Relaxed structures from a DFT study of Sc on Hf's site near the interface of monoclinic HfO2(001) on amorphous SiO2

They can include metastable forms and reference structures, such as a clean host or a free molecule. Learned potentials proposed many of the starting structures, and made any amorphous part.

A periodic cell (Hf99O356ScSi78, charge -1), relaxed in HSE06:
534
Lattice="11.5873 11.5557 0 -11.3424 11.5557 0 0 0 26.6217" pbc="T T T"
O 0.514 4.061 0.043
O -0.985 1.825 0.104
O 2.9 8.619 0.133
O -3.542 8.861 0.113
O 7.96 8.857 0.116
O -8.027 11.324 0.085
O 3.457 11.314 0.096
O -0.843 13.386 0.106
O 0.653 15.633 0.056
O 3.001 20.198 0.089
O 1.08 6.71 0.157
O 1.306 18.287 0.211
O -5.197 15.665 0.299
O 6.281 15.711 0.315
O -1.839 5.298 0.522
O 0.603 9.282 0.503
O 2.907 13.849 0.516
O -8.575 13.854 0.512
O -1.71 16.849 0.535
O 0.712 20.861 0.508
O -3.889 11.832 0.612
O 7.569 11.808 0.632
O 5.627 6.944 0.671
Hf -5.778 11.426 0.67
Hf 5.675 11.389 0.687
O -6.011 7.028 0.76
Sc 3.707 6.778 0.856
Hf -1.447 9.012 0.961
Hf 3.671 18.341 0.951
Hf -1.345 20.571 0.976
Hf 0.772 2.239 1.216
Hf 0.909 13.779 1.227
Hf -3.616 16.06 1.246
Hf -3.703 4.494 1.254
Hf 9.237 12.346 1.408
Hf -2.224 12.357 1.408
Hf 4.854 14.749 1.395
Hf -6.651 14.771 1.391
Hf -9.063 10.104 1.548
Hf 0.148 5.599 1.57
Hf 2.408 10.061 1.561
Hf 0.25 17.14 1.587
Hf -4.643 8.007 1.677
Hf 6.828 7.979 1.674
O 3.625 4.912 1.785
O -10.156 11.871 1.778
O 1.317 11.869 1.782
O 8.427 14.242 1.821
O -3.034 14.262 1.815
O 3.742 16.461 1.762
O -5.621 9.743 1.884
O 5.829 9.714 1.877
O -0.852 7.352 2
O -0.707 18.907 2.008
O -1.347 10.701 2.397
O 10.126 10.697 2.397
O -5.877 13.013 2.365
O 5.596 13.011 2.369
O 0.905 3.771 2.537
O -3.732 6.174 2.465
O 1.035 15.329 2.544
O -3.574 17.721 2.497
O -8.183 8.36 2.565
O 3.268 8.391 2.628
O -0.65 1.749 2.74
O -2.851 8.674 2.722
O 8.637 8.669 2.728
O -0.525 13.306 2.74
O -7.619 10.966 2.785
O 3.861 10.977 2.78
O -5.046 15.59 2.827
O 6.424 15.579 2.833
O 1.8 17.827 2.824
O 1.603 6.265 2.875
O -1.16 5.112 3.222
O -7.815 14.4 3.229
O 3.666 14.411 3.23
O -0.999 16.676 3.242
O 1.216 9.735 3.267
O -3.206 12.122 3.282
O 8.265 12.115 3.291
O 1.366 21.294 3.268
O -5.582 7.589 3.492
O 5.87 7.57 3.479
Hf -11.131 11.562 3.65
Hf 0.338 11.552 3.645
Hf 2.638 4.644 3.657
Hf -1.967 6.968 3.703
Hf 4.819 9.34 3.739
Hf -6.632 9.355 3.741
Hf 7.269 13.85 3.69
Hf -4.204 13.857 3.678
Hf 2.743 16.174 3.694
Hf -1.848 18.523 3.712
Hf -7.374 12.615 4.025
Hf 4.094 12.607 4.028
Hf -0.601 3.368 4.146
Hf 1.778 7.93 4.127
Hf -2.799 10.305 4.092
Hf 8.665 10.3 4.098
Hf 1.89 19.491 4.128
Hf -5.15 5.697 4.173
Hf -0.484 14.907 4.157
Hf -5.029 17.253 4.178
O -9.409 12.343 4.414
O 2.058 12.347 4.414
O -2.609 3.04 4.513
O 4.326 5.384 4.505
O -4.813 10.038 4.456
O 6.658 10.025 4.459
O -2.488 14.599 4.51
O 4.443 16.95 4.482
O -0.249 7.571 4.569
O -0.113 19.118 4.572
O -0.926 10.561 5.047
O 10.544 10.556 5.047
O -5.482 12.877 5.035
O 5.984 12.873 5.039
O 1.303 3.646 5.1
O -3.253 5.936 5.12
O 1.429 15.197 5.104
O -3.123 17.489 5.132
O 3.653 8.248 5.189
O -7.825 8.255 5.158
O -0.313 1.469 5.336
O -7.087 10.723 5.349
O 4.375 10.723 5.349
O -0.189 13.027 5.341
O 2.073 6.09 5.433
O -2.518 8.393 5.377
O -4.737 15.335 5.389
O 6.726 15.338 5.389
O 2.189 17.634 5.417
O -2.386 19.94 5.38
O 1.363 8.983 5.919
O -3.187 11.306 5.923
O 8.281 11.301 5.928
O -7.746 13.603 5.904
O 3.719 13.605 5.905
O 1.487 20.532 5.919
O -0.968 4.394 5.955
O -0.843 15.937 5.963
O -5.51 6.601 6.05
O 5.962 6.602 6.056
Hf 1.593 1.749 6.274
Hf -2.98 4.06 6.34
Hf -0.61 8.624 6.334
Hf -5.182 10.968 6.288
Hf 6.282 10.96 6.286
Hf 1.718 13.295 6.28
Hf -2.861 15.614 6.343
Hf -0.487 20.179 6.34
Hf 3.931 6.361 6.38
Hf 4.052 17.918 6.372
Hf -8.359 9.662 6.741
Hf 3.107 9.654 6.746
Hf -1.439 11.977 6.706
Hf 10.028 11.979 6.705
Hf -6.027 14.311 6.714
Hf 5.441 14.309 6.714
Hf 0.779 5.069 6.776
Hf -3.763 7.353 6.786
Hf 0.896 16.622 6.786
Hf -3.639 18.905 6.793
O 2.139 11.449 7.046
O -9.329 11.451 7.042
O -4.75 9.129 7.104
O 6.719 9.127 7.11
O -2.372 13.793 7.135
O 9.094 13.795 7.134
O 4.489 16.092 7.143
O 4.374 4.536 7.155
O -0.148 6.86 7.238
O -0.027 18.413 7.239
O -0.588 10.283 7.646
O -0.464 21.839 7.644
O 1.652 3.36 7.713
O -5.135 12.61 7.659
O 6.33 12.607 7.659
O 1.774 14.913 7.715
O -2.894 5.66 7.77
O -7.465 7.963 7.766
O 4.001 7.961 7.785
O -2.769 17.212 7.778
O 0.104 1.295 7.948
O -6.679 10.523 7.932
O 4.788 10.52 7.933
O 2.451 5.917 8.049
O -2.11 8.194 8.036
O 0.226 12.848 7.951
O -4.319 15.183 7.996
O 7.145 15.183 7.993
O 2.573 17.475 8.041
O -1.983 19.75 8.039
O 2.006 9.301 8.511
O -2.518 11.638 8.518
O 8.951 11.64 8.519
O -7.063 13.987 8.54
O 4.404 13.989 8.54
O 2.131 20.86 8.507
O -0.311 4.708 8.616
O -0.185 16.265 8.622
O -4.801 7.037 8.68
O 6.668 7.035 8.687
Hf -5.796 8.809 8.934
Hf 5.67 8.807 8.939
Hf -10.376 11.118 8.868
Hf 1.088 11.113 8.87
Hf -3.431 13.428 8.898
Hf 8.034 13.429 8.896
Hf 3.325 4.208 8.972
Hf 3.446 15.764 8.969
Hf -1.229 6.512 9.061
Hf -1.109 18.068 9.067
Hf -6.638 12.154 9.281
Hf 4.827 12.153 9.281
Hf 0.16 2.898 9.368
Hf -4.363 5.208 9.429
Hf -2.086 9.834 9.354
Hf 9.379 9.837 9.354
Hf 0.283 14.449 9.371
Hf -4.241 16.761 9.435
Hf 2.613 19.113 9.448
Hf 2.493 7.554 9.453
O -4.072 9.535 9.731
O 7.395 9.536 9.734
O -8.634 11.812 9.667
O 2.831 11.812 9.666
O -1.827 2.44 9.87
O 0.529 7.103 9.926
O -1.704 13.994 9.872
O -6.245 16.448 9.869
O 5.219 16.451 9.861
O 0.652 18.66 9.924
O -0.209 10.133 10.203
O -0.086 21.69 10.201
O 2.019 3.18 10.307
O -4.755 12.399 10.254
O 6.711 12.398 10.253
O 2.143 14.735 10.306
O -2.504 5.378 10.397
O -7.041 7.738 10.39
O 4.428 7.738 10.399
O -2.38 16.933 10.402
O 0.467 0.993 10.546
O -6.325 10.228 10.513
O 5.141 10.228 10.514
O 0.589 12.547 10.549
O -4.004 14.846 10.532
O 7.459 14.848 10.529
O 2.835 5.6 10.641
O 2.956 17.155 10.636
O -1.77 7.911 10.735
O -1.646 19.465 10.737
O 2.111 8.833 11.111
O -2.494 10.951 11.138
O 8.971 10.951 11.139
O -7.024 13.179 11.067
O 4.442 13.176 11.067
O 2.233 20.39 11.107
O -0.212 3.874 11.252
O -0.088 15.425 11.255
O -4.75 6.122 11.519
Hf -9.02 12.765 11.521
Hf 2.446 12.763 11.521
O -4.626 17.675 11.524
Hf -2.247 3.628 11.58
Hf 4.712 5.924 11.627
Hf -4.401 10.455 11.601
Hf 7.065 10.454 11.602
Hf -2.124 15.181 11.584
Hf 4.833 17.481 11.621
Hf 0.116 8.247 11.71
Hf 0.239 19.804 11.71
Hf -0.708 11.529 11.829
Hf 10.758 11.531 11.828
Hf -5.213 13.754 11.791
Hf 6.253 13.754 11.789
Hf -7.613 9.466 11.895
Hf 3.853 9.463 11.898
Hf 1.554 4.591 12.029
Hf 1.678 16.146 12.028
O -8.442 11.141 12.345
O 3.024 11.139 12.346
Hf -3.051 7.03 12.382
O -3.937 8.758 12.379
O 7.529 8.758 12.38
Hf -2.928 18.584 12.384
O -6.331 15.411 12.495
O 5.133 15.411 12.489
O 1.463 6.869 12.575
O 1.586 18.427 12.573
O -0.447 9.834 12.711
O -0.322 21.392 12.709
O 2.541 2.889 12.844
O -1.707 13.2 12.799
O 9.758 13.202 12.797
O 2.664 14.444 12.844
O -4.14 12.226 12.878
O 7.325 12.226 12.878
O -7.461 7.711 12.999
O 4.004 7.709 13.004
O -3.727 14.624 13.04
O 7.737 14.625 13.037
O -2.116 4.94 13.087
O -6.009 10.505 13.086
O 5.457 10.504 13.087
O -1.991 16.495 13.088
O -0.978 7.065 13.179
O -10.653 12.206 13.153
O 0.81 12.204 13.155
O -0.855 18.621 13.181
O 3.288 5.387 13.274
O 3.412 16.945 13.269
Si -7.347 14.66 13.541
Si 4.12 14.66 13.537
Si 2.717 6.878 13.59
O -6.564 13.154 13.599
O 4.902 13.154 13.598
Si -3.096 13.258 13.643
Si 8.37 13.259 13.64
Si 2.84 18.436 13.586
O 0.473 4.774 13.653
O 0.598 16.332 13.653
Si -0.879 5.575 13.936
Si -0.754 17.131 13.937
Si -6.312 11.608 14.231
Si 5.154 11.607 14.231
O 1.601 9.816 14.271
O 1.724 21.374 14.27
O -3.385 6.925 14.367
O -3.265 18.479 14.368
Si -10.643 11.276 14.463
Si 0.821 11.274 14.466
O 2.303 7.4 15.068
O -0.681 11.01 15.068
O 10.783 11.012 15.062
O -7.544 11.057 15.075
O 3.922 11.055 15.075
O -7.457 15.06 15.057
O 4.015 15.067 15.052
O 2.427 18.958 15.065
O -3.149 13.235 15.267
O 8.317 13.237 15.265
O -5.21 11.806 15.384
O 6.256 11.806 15.383
O -1.056 5.366 15.537
Si 1.616 8.793 15.538
O -0.934 16.92 15.538
Si 1.739 20.351 15.537
O -2.497 9.098 15.574
O 8.969 9.098 15.571
O -9.837 11.955 15.717
O 1.63 11.954 15.717
Si -3.232 7.649 15.777
Si -3.11 19.206 15.777
O 0.073 8.639 15.965
Si -1.108 9.763 16.02
O 0.196 20.198 15.966
Si -0.986 21.322 16.016
Si -4.456 12.942 16.23
Si 7.01 12.942 16.229
Si -8.569 11.124 16.301
Si 2.897 11.122 16.301
O -4.689 7.842 16.425
O 6.777 7.847 16.427
O -5.346 14.296 16.436
O 6.119 14.294 16.436
Si -6.741 15.136 16.488
Si 4.725 15.136 16.484
O -9.006 9.594 16.678
O 2.459 9.593 16.679
O 4.763 5.158 16.771
O 4.89 16.712 16.772
O -2.429 6.874 16.984
O -2.307 18.43 16.983
Si -1.204 5.83 17.074
Si -1.083 17.386 17.074
O -1.221 10.309 17.519
O 10.239 10.32 17.512
O -7.81 14.523 17.519
O 3.651 14.522 17.509
O 0.161 6.544 17.568
O -7.94 11.878 17.568
O 3.527 11.877 17.568
O 0.282 18.101 17.566
O -6.887 7.706 17.657
O 4.58 7.705 17.661
O -4.139 12.332 17.692
O 7.328 12.331 17.69
Si -5.376 8.311 17.789
Si 6.09 8.309 17.794
Si 4.204 6.147 17.931
O -5.135 9.896 17.874
O 6.328 9.895 17.88
Si 4.325 17.703 17.927
O 2.627 5.997 18.138
O 2.747 17.549 18.131
O -1.441 4.668 18.222
O -1.321 16.225 18.223
Si -8.265 13.246 18.377
Si 3.198 13.247 18.372
O 1.505 1.716 18.706
Si -4.429 11.083 18.713
Si 7.037 11.085 18.713
O 1.626 13.27 18.701
Si 1.203 6.366 18.78
Si 1.325 17.92 18.775
Si -1.395 10.588 19.084
Si 10.069 10.591 19.078
O 4.989 5.65 19.248
O -4.812 7.691 19.19
O 6.658 7.687 19.192
O 5.104 17.21 19.25
O -2.993 10.699 19.374
O 8.473 10.701 19.374
O -0.598 11.937 19.446
O 10.868 11.937 19.448
O 1.32 7.722 19.627
O 1.447 19.276 19.622
Si -0.752 4.379 19.694
O 0.653 5.183 19.731
O -7.362 13.281 19.697
O 4.102 13.288 19.69
Si -0.63 15.934 19.694
O 0.776 16.739 19.73
Si 0.391 1.47 19.859
O -0.713 9.396 19.946
O -5.514 11.387 19.865
O 5.954 11.395 19.866
Si 0.513 13.025 19.855
O -0.591 20.949 19.93
O -0.439 2.835 20.006
O -0.316 14.391 20.002
Si -5.326 6.429 20.056
Si 6.144 6.424 20.059
O -4.089 5.449 20.324
O -3.959 17.001 20.326
Si 0.734 8.92 20.51
O -9.64 10.123 20.456
O 1.827 10.126 20.457
Si 0.853 20.474 20.499
Si -6.517 12.34 20.689
Si 4.948 12.349 20.684
O -1.677 4.864 20.93
O -1.551 16.416 20.935
O -10.152 12.551 21.206
O 1.315 12.555 21.202
O -6.015 6.825 21.476
O 5.456 6.818 21.478
O -5.499 13.265 21.516
O 5.964 13.281 21.507
Si -3.143 5.017 21.559
Si -9.261 11.231 21.589
Si 2.206 11.236 21.589
O -7.657 11.54 21.553
O 3.81 11.55 21.551
Si -3.018 16.563 21.563
O -6.105 15.749 21.973
O 5.347 15.756 21.989
O 0.681 20.028 22.049
O 0.574 8.477 22.061
O -3.59 15.14 22.152
O 7.869 15.155 22.155
Si -5.094 14.553 22.378
Si 6.368 14.562 22.379
Si 5.022 5.692 22.562
Si 5.148 17.26 22.565
O -3.182 6.202 22.684
O -3.058 17.739 22.696
O -9.742 10.597 23.02
O 1.731 10.608 23.023
O 3.523 5.794 23.073
O 3.656 17.381 23.104
Si 0.773 9.326 23.425
Si 0.874 20.879 23.411
O -5.473 5.849 23.848
O -5.354 17.392 23.848
O -5.3 14.032 23.903
O 6.175 14.026 23.902
O -0.561 21.361 23.945
Si -4.077 6.613 23.991
O -0.668 9.806 23.951
Si -3.959 18.153 24
O 1.689 4.643 24.336
O -4.353 8.174 24.258
O 7.124 8.16 24.265
O -1.198 12.246 24.33
O 10.253 12.243 24.327
O -0.262 2.98 24.415
O -0.095 14.527 24.42
O 1.825 16.232 24.363
O -3.169 10.403 24.488
O 8.286 10.399 24.49
Si 3.189 5.179 24.551
O 1.373 8.416 24.606
O -7.833 12.993 24.579
O 3.652 12.98 24.595
Si 3.335 16.726 24.561
O 1.46 19.954 24.596
O -0.769 5.495 24.753
Si -1.643 10.754 24.8
Si 9.81 10.754 24.8
O -0.638 17.038 24.764
Si -6.557 13.993 24.899
Si 4.926 13.981 24.906
O 4.259 15.44 24.919
O -7.22 15.45 24.929
Si 0.317 4.351 25.059
Si 0.453 15.903 25.071
Si -0.385 1.609 25.208
Si -0.242 13.156 25.213
O -3.329 6.012 25.295
Si -4.189 9.424 25.294
Si 7.283 9.408 25.304
O -3.197 17.56 25.303
O 3.393 6.251 25.663
O -5.516 10.221 25.7
O 5.953 10.197 25.715
O -10.224 12.635 25.672
O 1.257 12.622 25.682
O 3.572 17.767 25.711
Si -1.791 6.209 25.774
Si -1.662 17.755 25.783
O -1.383 7.728 25.994
Si 2.892 12.64 25.991
Si -8.587 12.654 25.977
O -1.201 19.259 26.013
Si 1.431 8.176 26.204
Si 1.504 19.767 26.195
O -1.483 10.761 26.415
O 9.978 10.754 26.414
O -6.163 13.372 26.362
O 5.332 13.386 26.374
